Relaxed structures from a DFT study of an adlayer of cod on Al/Cu-terminated η2-CuAl(001) (axes b < c < a)

They can include metastable forms and reference structures, such as a clean host or a free molecule. Learned potentials proposed many of the starting structures, and made any amorphous part.

A slab (Al72C48Cu66H72), relaxed in rev-vdW-DF2 with the first 96 atoms held:
258
Lattice="12.7364 0 0 -3.9308 11.6078 0 0 0 32.5" pbc="T T F"
Al 2.988 1.012 6
Al 9.356 1.012 6
Cu 0.957 2.48 6.026
Cu 7.325 2.48 6.026
Al 1.677 4.881 6
Al 8.045 4.881 6
Cu -0.354 6.35 6.026
Cu 6.015 6.35 6.026
Al 0.367 8.75 6
Al 6.735 8.75 6
Cu -1.664 10.219 6.026
Cu 4.704 10.219 6.026
Al 0.236 0.08 6.053
Al 6.604 0.08 6.053
Al -1.074 3.949 6.053
Al 5.294 3.949 6.053
Al -2.385 7.819 6.053
Al 3.984 7.819 6.053
Cu 3.058 3.192 7.314
Cu 9.426 3.192 7.314
Cu 1.748 7.061 7.314
Cu 8.116 7.061 7.314
Cu 0.438 10.931 7.314
Cu 6.806 10.931 7.314
Cu 5.284 1.789 7.399
Cu 11.652 1.789 7.399
Cu 3.973 5.659 7.399
Cu 10.341 5.659 7.399
Cu 2.663 9.528 7.399
Cu 9.031 9.528 7.399
Al 0.909 2.464 8.638
Al 7.277 2.464 8.638
Al -0.401 6.334 8.638
Al 5.967 6.334 8.638
Al -1.711 10.203 8.638
Al 4.657 10.203 8.638
Al 3.487 1.181 8.86
Al 9.855 1.181 8.86
Al 2.177 5.05 8.86
Al 8.545 5.05 8.86
Al 0.866 8.919 8.86
Al 7.235 8.919 8.86
Al 4.754 3.767 9.083
Al 11.123 3.767 9.083
Al 3.444 7.636 9.083
Al 9.812 7.636 9.083
Al 2.134 11.505 9.083
Al 8.502 11.505 9.083
Cu 1.69 0.572 10.321
Cu 8.059 0.572 10.321
Cu 0.38 4.442 10.321
Cu 6.748 4.442 10.321
Cu -0.93 8.311 10.321
Cu 5.438 8.311 10.321
Cu 2.605 3.039 10.406
Cu 8.974 3.039 10.406
Cu 1.295 6.908 10.406
Cu 7.663 6.908 10.406
Cu -0.015 10.777 10.406
Cu 6.353 10.777 10.406
Al 3.986 1.35 11.72
Al 10.354 1.35 11.72
Al 0.37 2.282 11.668
Al 6.738 2.282 11.668
Cu 4.707 3.75 11.694
Cu 11.075 3.75 11.694
Al 2.676 5.219 11.72
Al 9.044 5.219 11.72
Al -0.941 6.151 11.668
Al 5.427 6.151 11.668
Cu 3.397 7.62 11.694
Cu 9.765 7.62 11.694
Al 1.366 9.088 11.72
Al 7.734 9.088 11.72
Al -2.251 10.02 11.668
Al 4.117 10.02 11.668
Cu 2.086 11.489 11.694
Cu 8.455 11.489 11.694
Cu 1.75 0.593 12.982
Cu 8.119 0.593 12.982
Cu 0.44 4.462 12.982
Cu 6.808 4.462 12.982
Cu -0.87 8.331 12.982
Cu 5.498 8.331 12.982
Cu 2.666 3.059 13.067
Cu 9.034 3.059 13.067
Cu 1.355 6.928 13.067
Cu 7.723 6.928 13.067
Cu 0.045 10.798 13.067
Cu 6.413 10.798 13.067
Al 4.659 3.734 14.305
Al 11.028 3.734 14.305
Al 3.349 7.604 14.305
Al 9.717 7.604 14.305
Al 2.039 11.473 14.305
Al 8.407 11.473 14.305
Al -1.833 10.17 14.441
Al 5.858 6.291 14.481
Al 9.827 1.183 14.649
Al 0.884 2.492 14.572
Al 7.277 2.454 14.628
Al -0.432 6.305 14.599
Al 4.646 10.216 14.616
Al 0.835 8.94 14.678
Al 8.477 5.071 14.812
Al 3.444 1.128 14.852
Al 2.109 5.024 14.883
Al 7.168 8.819 14.88
Cu 11.786 1.883 15.924
Cu -1.358 8.154 15.984
Cu 9.186 9.57 16.033
Cu 1.253 0.456 16.055
Cu 5.46 1.816 16.102
Cu 6.313 4.263 16.107
Cu 4.146 5.698 16.08
Cu 10.489 5.67 16.111
Cu 2.836 9.574 16.059
Cu 7.57 0.417 16.161
Cu -0.017 4.367 16.191
Cu 4.99 8.181 16.158
Al 7.617 11.235 16.944
Al 2.518 7.295 16.99
Cu 9.67 1.204 17.069
Al 3.914 3.446 17.067
Al 6.676 6.572 17.051
Cu 0.695 8.857 17.111
Al -1.188 10.378 17.059
Cu 8.448 4.891 17.358
Cu 3.343 1.094 17.466
Al 1.122 2.557 17.512
Al 9.389 7.507 17.53
Al 1.515 11.232 17.474
Al 10.656 3.506 17.587
Cu 7.087 8.916 17.579
Al 4.964 10.386 17.599
Al 7.607 2.515 17.698
Cu 2.047 4.99 17.695
Al -0.35 6.484 17.705
H 12.376 0.071 18.843
H -2.101 9.978 18.907
H 3.424 8.042 19.095
C 0.086 2.153 19.197
H 6.423 4.852 19.22
H 10.709 1.788 19.339
C 11.389 2.666 19.341
C 7.494 4.568 19.272
C -2.399 7.871 19.32
H 1.26 0.345 19.425
C 3.866 0.344 19.444
H 4.547 6.686 19.352
C 2.462 6.121 19.495
C -0.983 7.315 19.518
H -0.258 8.155 19.486
C 1.354 11.467 19.461
C 0.23 0.696 19.562
C 7.607 3.116 19.647
H 8.056 6.568 19.551
C 6.502 9.645 19.585
H 9.101 9.601 19.631
C 5.108 10.206 19.608
H -0.716 11.083 19.568
H 5.971 0.687 19.667
C 3.579 7.107 19.67
C -2.572 9.327 19.688
H 7.225 10.462 19.654
H 3.75 4.487 19.834
H 9.363 5.433 19.833
H 1.495 6.544 19.789
H 0.711 2.716 19.899
H 8.651 2.89 19.926
C 2.703 4.811 19.905
H 4.414 9.419 19.91
H 9.315 0.713 19.96
H 3.8 2.411 20.049
C 8.296 5.607 20.024
H 9.706 7.323 20.023
H 2.61 9.818 20.008
H 0.905 9.467 20.14
H 7.712 0.108 20.271
H 5.635 2.679 20.317
C 1.655 10.252 20.337
C 3.453 1.435 20.419
H 2.359 1.498 20.439
C 4.841 11.474 20.416
H -0.859 4.314 20.543
H 6.158 7.709 20.487
H 7.839 8.218 20.452
C 11.169 3.49 20.601
H 10.176 3.958 20.57
C 6.818 8.58 20.622
C 6.652 2.664 20.734
H 0.843 4.25 20.841
H 0.033 5.906 20.805
H 11.351 0.596 20.918
C -0.832 6.575 20.855
C 12.421 0.366 20.954
H 6.883 1.62 20.982
C 1.916 4.227 21.045
H -1.709 5.931 20.986
H -0.873 9.544 20.962
C -1.948 9.747 21.021
H -2.03 10.833 21.14
H 8.583 10.898 21.132
H 2.175 3.185 21.224
C 3.575 7.438 21.186
H 4.092 8.389 21.354
C 8.116 5.86 21.544
H 2.527 7.605 21.49
H 7.054 6.075 21.726
H 5.072 1.406 21.819
H 8.664 6.791 21.756
C 3.984 1.329 21.881
H 6.097 4.413 21.86
C 1.783 10.487 21.868
C 5.154 11.536 21.946
C 11.245 2.88 22.026
C 4.212 6.392 22.05
H 0.13 8.12 22.047
H 2.419 11.378 22.005
H 10.163 0.094 22.076
C 0.301 1.123 22.078
H 10.425 2.149 22.119
C 6.592 3.454 22.064
C 6.806 9.03 22.126
H 5.278 6.524 22.249
C -0.659 7.359 22.181
C -2.485 9.066 22.233
H 7.39 9.959 22.189
H 8.594 0.841 22.326
H 1.585 5.971 22.291
H 2.358 9.645 22.276
H 3.631 2.232 22.411
C 2.148 5.03 22.354
H 1.205 0.722 22.537
C -0.218 2.268 22.53
C 8.597 4.81 22.489
C 3.591 5.341 22.599
C 3.694 0.122 22.71
H 5.928 2.905 22.749
C 7.9 3.697 22.736
H 10.977 3.695 22.713
H 7.384 8.27 22.674
H 9.363 9.481 22.716
C 0.545 10.645 22.702
C -1.9 7.981 22.751
C 4.802 10.378 22.823
H -0.268 6.643 22.923
C 5.526 9.253 22.874
H 9.544 4.995 23.001
H 1.719 4.454 23.19
H 4.168 4.646 23.215
H 2.835 0.135 23.387
H 0.28 2.776 23.363
H 8.278 2.95 23.442
H 0.276 9.815 23.36
H 3.933 10.469 23.477
H -2.331 7.514 23.643
H 5.206 8.46 23.557

A slab (Al72C48Cu66H72), relaxed in rev-vdW-DF2 with the first 96 atoms held:
258
Lattice="12.7364 0 0 -3.9308 11.6078 0 0 0 32.5" pbc="T T F"
Al 2.988 1.012 6
Al 9.356 1.012 6
Cu 0.957 2.48 6.026
Cu 7.325 2.48 6.026
Al 1.677 4.881 6
Al 8.045 4.881 6
Cu -0.354 6.35 6.026
Cu 6.015 6.35 6.026
Al 0.367 8.75 6
Al 6.735 8.75 6
Cu -1.664 10.219 6.026
Cu 4.704 10.219 6.026
Al 0.236 0.08 6.053
Al 6.604 0.08 6.053
Al -1.074 3.949 6.053
Al 5.294 3.949 6.053
Al -2.385 7.819 6.053
Al 3.984 7.819 6.053
Cu 3.058 3.192 7.314
Cu 9.426 3.192 7.314
Cu 1.748 7.061 7.314
Cu 8.116 7.061 7.314
Cu 0.438 10.931 7.314
Cu 6.806 10.931 7.314
Cu 5.284 1.789 7.399
Cu 11.652 1.789 7.399
Cu 3.973 5.659 7.399
Cu 10.341 5.659 7.399
Cu 2.663 9.528 7.399
Cu 9.031 9.528 7.399
Al 0.909 2.464 8.638
Al 7.277 2.464 8.638
Al -0.401 6.334 8.638
Al 5.967 6.334 8.638
Al -1.711 10.203 8.638
Al 4.657 10.203 8.638
Al 3.487 1.181 8.86
Al 9.855 1.181 8.86
Al 2.177 5.05 8.86
Al 8.545 5.05 8.86
Al 0.866 8.919 8.86
Al 7.235 8.919 8.86
Al 4.754 3.767 9.083
Al 11.123 3.767 9.083
Al 3.444 7.636 9.083
Al 9.812 7.636 9.083
Al 2.134 11.505 9.083
Al 8.502 11.505 9.083
Cu 1.69 0.572 10.321
Cu 8.059 0.572 10.321
Cu 0.38 4.442 10.321
Cu 6.748 4.442 10.321
Cu -0.93 8.311 10.321
Cu 5.438 8.311 10.321
Cu 2.605 3.039 10.406
Cu 8.974 3.039 10.406
Cu 1.295 6.908 10.406
Cu 7.663 6.908 10.406
Cu -0.015 10.777 10.406
Cu 6.353 10.777 10.406
Al 3.986 1.35 11.72
Al 10.354 1.35 11.72
Al 0.37 2.282 11.668
Al 6.738 2.282 11.668
Cu 4.707 3.75 11.694
Cu 11.075 3.75 11.694
Al 2.676 5.219 11.72
Al 9.044 5.219 11.72
Al -0.941 6.151 11.668
Al 5.427 6.151 11.668
Cu 3.397 7.62 11.694
Cu 9.765 7.62 11.694
Al 1.366 9.088 11.72
Al 7.734 9.088 11.72
Al -2.251 10.02 11.668
Al 4.117 10.02 11.668
Cu 2.086 11.489 11.694
Cu 8.455 11.489 11.694
Cu 1.75 0.593 12.982
Cu 8.119 0.593 12.982
Cu 0.44 4.462 12.982
Cu 6.808 4.462 12.982
Cu -0.87 8.331 12.982
Cu 5.498 8.331 12.982
Cu 2.666 3.059 13.067
Cu 9.034 3.059 13.067
Cu 1.355 6.928 13.067
Cu 7.723 6.928 13.067
Cu 0.045 10.798 13.067
Cu 6.413 10.798 13.067
Al 4.659 3.734 14.305
Al 11.028 3.734 14.305
Al 3.349 7.604 14.305
Al 9.717 7.604 14.305
Al 2.039 11.473 14.305
Al 8.407 11.473 14.305
Al -1.831 10.175 14.427
Al 5.866 6.291 14.482
Al 0.904 2.483 14.585
Al 7.284 2.465 14.647
Al -0.433 6.296 14.589
Al 4.628 10.2 14.597
Al 9.834 1.175 14.659
Al 0.866 8.928 14.667
Al 2.141 5.051 14.792
Al 8.467 5.073 14.818
Al 3.443 1.112 14.878
Al 7.165 8.82 14.876
Cu -1.327 8.17 15.93
Cu 11.797 1.903 15.955
Cu 9.205 9.566 16.013
Cu 1.255 0.44 16.06
Cu 5.455 1.821 16.118
Cu 6.293 4.259 16.136
Cu 10.492 5.636 16.086
Cu 4.143 5.766 16.067
Cu 2.855 9.566 16.085
Cu 7.586 0.432 16.156
Cu -0.022 4.327 16.154
Cu 4.991 8.17 16.178
Al 3.824 3.458 16.999
Al -1.128 10.387 17.025
Al 7.666 11.261 16.961
Cu 9.69 1.26 17.084
Al 6.651 6.55 17.074
Cu 0.763 8.808 17.085
Cu 2.021 5.128 17.343
Cu 8.456 4.838 17.372
Cu 3.33 1.12 17.546
Al 9.389 7.456 17.457
Cu 7.155 8.904 17.51
Al 5.041 10.414 17.494
Al 1.524 11.239 17.494
Al 1.097 2.523 17.553
Al -0.213 6.475 17.563
Al 10.731 3.532 17.715
Al 2.85 7.493 17.664
Al 7.597 2.488 17.754
H 12.352 0.065 18.86
H -2.033 9.929 18.865
H 3.987 5.298 19.235
C -2.366 7.82 19.203
C 0.121 2.121 19.306
C 7.528 4.458 19.323
H 6.462 4.758 19.279
C 2.906 5.531 19.278
C -0.93 7.322 19.319
H -0.247 8.196 19.337
H 1.25 0.286 19.44
C 3.822 0.367 19.543
H 10.725 1.876 19.469
C 11.457 2.71 19.507
C 6.596 9.559 19.491
H 9.141 9.561 19.536
C 5.211 10.138 19.479
C 1.311 11.5 19.488
C 0.224 0.642 19.603
H 8.158 6.456 19.558
C 2.728 6.974 19.642
C -2.542 9.262 19.608
H 7.307 10.376 19.628
H -0.758 11.099 19.616
H 5.936 0.712 19.698
C 7.634 3.017 19.726
H 2.532 3.487 19.66
H 1.092 4.476 19.712
H 4.474 9.35 19.657
H 1.666 7.197 19.837
H 9.417 5.282 19.898
H 9.786 7.238 19.921
H 7.918 0.191 20.032
H 0.775 2.61 20.036
H 8.685 2.783 19.979
C 2.147 4.45 20.016
C 8.35 5.495 20.049
H 2.632 9.901 19.951
H 9.623 0.541 20.093
H 6.459 7.498 20.128
H 0.953 9.448 20.071
H 3.845 2.369 20.343
C 1.658 10.261 20.312
C 4.953 11.372 20.345
H 5.664 2.618 20.448
H 0.197 5.871 20.448
H 7.979 8.283 20.536
C 6.893 8.445 20.489
C 3.425 1.386 20.603
H 2.335 1.514 20.603
H -1.541 5.763 20.611
C -0.711 6.47 20.566
H 4.636 7.211 20.554
C 6.694 2.556 20.828
H 10.388 4.034 20.841
C 3.596 7.49 20.775
H 3.552 8.581 20.771
C 11.302 3.429 20.853
H -0.855 9.433 20.904
C 12.426 0.232 20.978
H 11.351 0.44 20.985
H 6.895 1.495 21.023
H -0.594 4.119 20.968
C -1.936 9.6 20.971
H 8.582 10.755 21.107
H -2.053 10.67 21.174
C 2.147 4.436 21.568
C 8.093 5.736 21.559
H 7.005 5.833 21.701
H 8.538 6.714 21.792
H 1.685 3.479 21.863
H 1.466 5.225 21.92
H 0.179 7.932 21.889
C 6.352 8.632 21.939
H 5.262 8.677 21.869
C 1.77 10.409 21.857
C 4.882 11.208 21.894
C -0.589 7.142 21.955
C 0.305 0.927 22.143
C 3.887 1.145 22.077
H 4.971 1.315 22.096
H 10.428 1.858 22.06
H 6.132 4.215 22.086
C -2.463 8.802 22.113
H 4.199 10.374 22.097
H 2.323 11.339 22.057
C 11.213 2.623 22.17
C 6.696 3.279 22.201
C 3.467 4.594 22.243
C 3.278 7.068 22.235
H 2.404 9.588 22.221
H 8.315 0.503 22.287
H 2.187 7.003 22.369
H 4.046 3.701 22.468
C 8.66 4.721 22.492
H 6.596 7.713 22.493
H 1.221 0.52 22.57
C 3.954 5.787 22.593
H -0.185 6.383 22.646
C -1.853 7.693 22.55
H 9.359 9.142 22.602
H 3.423 1.948 22.669
C -0.251 2.018 22.678
C 6.786 9.816 22.734
C 0.527 10.415 22.69
C 6.125 10.977 22.704
C 8.029 3.581 22.791
C -0.296 11.462 22.783
H 6.118 2.656 22.904
H 10.841 3.318 22.937
H 9.636 4.946 22.934
H 3.625 7.866 22.913
H 4.923 5.854 23.099
H 10.415 0.188 23.331
H 0.299 9.518 23.273
H -2.286 7.147 23.395
H 7.653 9.722 23.395
H -1.16 11.384 23.448
H 0.227 2.499 23.538
H 8.482 2.857 23.475

A slab (Al72C48Cu66H72), relaxed in rev-vdW-DF2 with the first 96 atoms held:
258
Lattice="12.7364 0 0 -3.9308 11.6078 0 0 0 32.5" pbc="T T F"
Al 2.988 1.012 6
Al 9.356 1.012 6
Cu 0.957 2.48 6.026
Cu 7.325 2.48 6.026
Al 1.677 4.881 6
Al 8.045 4.881 6
Cu -0.354 6.35 6.026
Cu 6.015 6.35 6.026
Al 0.367 8.75 6
Al 6.735 8.75 6
Cu -1.664 10.219 6.026
Cu 4.704 10.219 6.026
Al 0.236 0.08 6.053
Al 6.604 0.08 6.053
Al -1.074 3.949 6.053
Al 5.294 3.949 6.053
Al -2.385 7.819 6.053
Al 3.984 7.819 6.053
Cu 3.058 3.192 7.314
Cu 9.426 3.192 7.314
Cu 1.748 7.061 7.314
Cu 8.116 7.061 7.314
Cu 0.438 10.931 7.314
Cu 6.806 10.931 7.314
Cu 5.284 1.789 7.399
Cu 11.652 1.789 7.399
Cu 3.973 5.659 7.399
Cu 10.341 5.659 7.399
Cu 2.663 9.528 7.399
Cu 9.031 9.528 7.399
Al 0.909 2.464 8.638
Al 7.277 2.464 8.638
Al -0.401 6.334 8.638
Al 5.967 6.334 8.638
Al -1.711 10.203 8.638
Al 4.657 10.203 8.638
Al 3.487 1.181 8.86
Al 9.855 1.181 8.86
Al 2.177 5.05 8.86
Al 8.545 5.05 8.86
Al 0.866 8.919 8.86
Al 7.235 8.919 8.86
Al 4.754 3.767 9.083
Al 11.123 3.767 9.083
Al 3.444 7.636 9.083
Al 9.812 7.636 9.083
Al 2.134 11.505 9.083
Al 8.502 11.505 9.083
Cu 1.69 0.572 10.321
Cu 8.059 0.572 10.321
Cu 0.38 4.442 10.321
Cu 6.748 4.442 10.321
Cu -0.93 8.311 10.321
Cu 5.438 8.311 10.321
Cu 2.605 3.039 10.406
Cu 8.974 3.039 10.406
Cu 1.295 6.908 10.406
Cu 7.663 6.908 10.406
Cu -0.015 10.777 10.406
Cu 6.353 10.777 10.406
Al 3.986 1.35 11.72
Al 10.354 1.35 11.72
Al 0.37 2.282 11.668
Al 6.738 2.282 11.668
Cu 4.707 3.75 11.694
Cu 11.075 3.75 11.694
Al 2.676 5.219 11.72
Al 9.044 5.219 11.72
Al -0.941 6.151 11.668
Al 5.427 6.151 11.668
Cu 3.397 7.62 11.694
Cu 9.765 7.62 11.694
Al 1.366 9.088 11.72
Al 7.734 9.088 11.72
Al -2.251 10.02 11.668
Al 4.117 10.02 11.668
Cu 2.086 11.489 11.694
Cu 8.455 11.489 11.694
Cu 1.75 0.593 12.982
Cu 8.119 0.593 12.982
Cu 0.44 4.462 12.982
Cu 6.808 4.462 12.982
Cu -0.87 8.331 12.982
Cu 5.498 8.331 12.982
Cu 2.666 3.059 13.067
Cu 9.034 3.059 13.067
Cu 1.355 6.928 13.067
Cu 7.723 6.928 13.067
Cu 0.045 10.798 13.067
Cu 6.413 10.798 13.067
Al 4.659 3.734 14.305
Al 11.028 3.734 14.305
Al 3.349 7.604 14.305
Al 9.717 7.604 14.305
Al 2.039 11.473 14.305
Al 8.407 11.473 14.305
Al -1.832 10.17 14.439
Al 5.859 6.29 14.482
Al 9.827 1.183 14.647
Al 7.276 2.448 14.631
Al 0.887 2.492 14.572
Al -0.429 6.304 14.597
Al 4.641 10.216 14.614
Al 0.836 8.94 14.679
Al 8.476 5.07 14.812
Al 3.446 1.128 14.856
Al 2.112 5.024 14.883
Al 7.168 8.818 14.882
Cu 11.787 1.881 15.919
Cu -1.354 8.152 15.981
Cu 9.19 9.567 16.029
Cu 1.257 0.455 16.057
Cu 5.461 1.806 16.117
Cu 6.314 4.258 16.104
Cu 4.15 5.695 16.086
Cu 10.49 5.668 16.103
Cu 2.834 9.576 16.064
Cu 7.562 0.412 16.174
Cu -0.011 4.366 16.187
Cu 4.991 8.179 16.159
Al 7.624 11.233 16.941
Al 2.519 7.291 16.986
Cu 9.669 1.205 17.065
Al 3.917 3.442 17.074
Al 6.669 6.567 17.055
Cu 0.697 8.852 17.115
Al -1.179 10.376 17.055
Cu 8.444 4.892 17.36
Cu 3.352 1.085 17.479
Al 1.123 2.553 17.512
Al 9.385 7.494 17.518
Al 1.52 11.218 17.527
Al 10.65 3.514 17.566
Cu 7.105 8.909 17.582
Al 4.983 10.382 17.575
Al 7.601 2.515 17.705
Cu 2.057 4.987 17.7
Al -0.349 6.482 17.703
H 12.348 0.07 18.828
H -2.056 9.96 18.891
H 3.272 8.098 19.148
C 0.069 2.146 19.187
H 6.404 4.856 19.209
H 10.69 1.795 19.3
C 11.375 2.669 19.312
C 7.476 4.575 19.271
C -2.4 7.861 19.302
H 1.23 0.33 19.419
H 4.476 6.811 19.416
C 3.856 0.329 19.469
C 2.418 6.126 19.508
C -0.987 7.304 19.518
H -0.262 8.145 19.497
C 1.343 11.45 19.519
C 0.201 0.688 19.554
H 8.03 6.582 19.564
C 6.528 9.638 19.582
H 9.114 9.613 19.561
C 5.13 10.195 19.578
H -0.732 11.073 19.587
H 5.954 0.675 19.724
C 7.586 3.123 19.652
C 3.477 7.169 19.714
C -2.567 9.32 19.655
H 7.234 10.466 19.656
H 1.428 6.502 19.784
H 0.688 2.704 19.898
H 8.627 2.892 19.939
H 3.762 4.534 19.866
C 2.704 4.825 19.92
H 9.333 5.448 19.863
H 4.423 9.412 19.869
H 3.778 2.405 20.042
C 8.263 5.618 20.035
H 9.695 7.323 20.004
H 7.838 0.265 20.066
H 9.539 0.628 20.118
H 0.938 9.438 20.209
H 2.632 9.871 20.16
H 5.607 2.69 20.316
C 3.425 1.434 20.421
H 2.331 1.494 20.416
H 6.339 7.639 20.363
C 1.641 10.259 20.433
C 4.873 11.464 20.394
H 10.157 3.975 20.52
H -0.871 4.297 20.548
C 11.138 3.488 20.572
H 7.925 8.364 20.599
C 6.849 8.581 20.628
C 6.624 2.665 20.733
H 0.838 4.238 20.816
H 0.013 5.891 20.82
C 12.384 0.35 20.939
H 11.309 0.558 20.921
C -0.852 6.562 20.858
H 6.847 1.616 20.965
C 1.907 4.213 21.039
H -1.73 5.918 20.976
H -0.904 9.534 20.978
C -1.982 9.727 21.008
H -2.08 10.809 21.143
H 8.542 10.884 21.131
H 2.165 3.169 21.201
C 3.419 7.477 21.238
H 3.86 8.466 21.408
H 2.358 7.571 21.521
C 8.047 5.85 21.552
H 6.972 6.012 21.715
H 8.55 6.801 21.784
C 3.924 1.35 21.895
H 5.015 1.406 21.852
H 6.047 4.378 21.91
C 4.807 11.343 21.945
H 10.371 2.076 21.998
C 11.166 2.84 21.977
C 1.685 10.515 21.971
C 0.251 1.123 22.059
C 6.568 3.425 22.082
C 4.108 6.457 22.094
H 0.077 8.118 22.07
C 6.455 8.851 22.123
H 2.287 11.423 22.124
C -0.702 7.345 22.187
H 5.365 8.767 22.197
C -2.557 9.017 22.184
H 4.179 10.47 22.178
H 8.183 0.614 22.316
H 1.5 5.902 22.339
H 5.165 6.635 22.298
H 3.58 2.269 22.402
C 2.111 4.989 22.37
H 2.258 9.693 22.428
H 1.159 0.741 22.523
C -0.291 2.261 22.502
C 8.557 4.806 22.485
C 3.536 5.367 22.621
H 9.25 9.395 22.612
C 3.59 0.163 22.735
H 10.839 3.616 22.682
C 7.882 3.681 22.736
C -1.971 7.942 22.721
H 6.87 8.009 22.7
C 6.07 11.229 22.742
H 5.928 2.847 22.766
C 6.817 10.123 22.815
C 0.416 10.67 22.753
H -0.317 6.635 22.936
H 9.512 5.005 22.981
H 1.718 4.369 23.19
H 4.147 4.693 23.228
H 10.319 0.494 23.318
H 0.19 2.788 23.332
H 2.718 0.202 23.394
H 8.284 2.931 23.426
H 0.119 9.845 23.407
H 7.7 10.141 23.459
H -2.433 7.451 23.584
